{"compound": "CoPdGe", "space_group": "P4/nmm", "system": "(100) surface, 5.4 Å film", "method": "GGA-PBEsol", "surface energy σ [J/m^2]": 1.85}
{"compound": "HfTiN₂", "space_group": "Pmmn, No. 59", "method": "GGA-PBE", "cell volume per atom [A^3/atom]": 10.7}
{"compound": "In4AlP3As2", "space_group": "R3m", "system": "(11-20) surface, 8.3 Å film", "method": "r²SCAN+rVV10", "electron affinity χ [eV]": 3.93}
{"compound": "tetragonal AgInSe₂(1 1 0)", "system": "thickness t = 4.3 Å", "method": "r²SCAN", "average nearest-neighbour interatomic distance [Å]": 2.541, "distance between the top and bottom atomic planes of the slab [Å]": 3.199, "smallest interatomic separation [Å]": 2.536}